Formula	Space group	Case	Functional	Remark	Result	observed
Ag3Mg2PtO6	C2/m	-	r2SCAN	-	rms displacement along one axis at 0 K (Ag) 0.040 Å; rms displacement along one axis at 0 K (Mg) 0.049 Å; rms displacement along one axis at 0 K (Pt) 0.026 Å; rms displacement along one axis at 0 K (O) 0.052 Å	-
RuAsO4	I4_1md	calculated at 600 K	r2SCAN	-	lattice thermal conductivity (a) 5.3 W/(m K); lattice thermal conductivity (b) 5.3 W/(m K); lattice thermal conductivity (c) 8.1 W/(m K)	-
InS	R-3m	-	r2SCAN+rVV10	-	highest mode slope 6.9 cm-1/GPa; highest mode Gruneisen parameter 0.67; least Gruneisen parameter of modes from 50 cm-1 0.3; bulk modulus 29 GPa	-
Cu2BeGeS4	I-42m	-	r2SCAN	signs depend on the cell's orientation	electrons' part of the Pockels coefficient (r41) -1.13 pm/V; electrons' part of the Pockels coefficient (r63) -1.27 pm/V	-
ZrVO4F	C2/m	conduction-band electrons	r2SCAN+SOC	-	Seebeck coefficient at 600 K (doping 1e+18 per cm³) -660 μV/K; Seebeck coefficient at 600 K (doping 1e+19 per cm³) -461 μV/K; Seebeck coefficient at 600 K (doping 1e+20 per cm³) -267 μV/K; Seebeck coefficient at 600 K (doping 1e+21 per cm³) -95 μV/K	-
CuTe2Br	P2_1/c	-	r2SCAN+SOC	The undoped crystal's own electrons and holes change the coefficient by 10 μV/K or more up to 10¹⁸ per cm³ at 600 K and up to 10²⁰ at 900 K, and the second set's often at heavier doping and lower temperature too. Those values, of which some even have their sign reversed, hang on the gap, and on giving electrons and holes the same relaxation time. r2SCAN usually makes a gap too narrow. HSE06 gives these bands a gap of 1.25 eV	undoped Seebeck coefficient (600 K) -283 μV/K; undoped Seebeck coefficient (900 K) -230 μV/K	-
ordered Mg0.8Cd0.2Se	P3m1	-	r2SCAN and r2SCAN+rVV10	-	highest polar longitudinal frequency 338 cm-1	-
RbEr(SeO3)Cl2	P2_1/c	-	r2SCAN	without LO-TO splitting	highest zone-center phonon frequency 868 cm⁻¹	-
MgCuAl2	Cmcm	-	r2SCAN	-	rms displacement along one axis at 298 K (Mg) 0.109 Å; rms displacement along one axis at 298 K (Cu) 0.082 Å; rms displacement along one axis at 298 K (Al) 0.085 Å	-
rhombohedral LiNbO3	R3c	-	r2SCAN	-	static dielectric constant 34.4	static permittivity 28 (single crystal, 298 K, component along modulating field)
TiP2O6F2	P-3	calculated at 300 K	r2SCAN+rVV10	-	lattice thermal conductivity (a) 4.9 W/(m K); lattice thermal conductivity (b) 4.9 W/(m K); lattice thermal conductivity (c) 1.2 W/(m K)	-
NiAsF	P2_1	-	r2SCAN and PBEsol+U	-	static dielectric constant 34.7	-
Sc2AsSe	P6_3/mmc	-	r2SCAN	-	plasma energy 3.6 eV; root mean square Fermi speed 0.44 ×10⁶ m/s; coupling weighted logarithmic mean phonon energy 22 meV; coupling weighted root mean square phonon energy 25 meV; lambda times mean square phonon energy 170 meV²; phonon energy below which half of lambda lies 25 meV	-
Cu2CdSiSe3S	Cm	calculated at 300 K	r2SCAN	-	frequency below which heat is carried (50%) 28 cm-1; frequency below which heat is carried (90%) 56 cm-1	-
NaSnN	P6_3mc	-	r2SCAN and r2SCAN+rVV10	-	largest Pockels coefficient 0.79 pm/V; largest n3r 13.8 pm/V; largest n3r over the permittivity along the field 1.00 pm/V	-
B1 ZrN	-	-	r2SCAN	-	mean phonon frequency (Zr) 186 cm-1; mean phonon frequency (N) 469 cm-1	-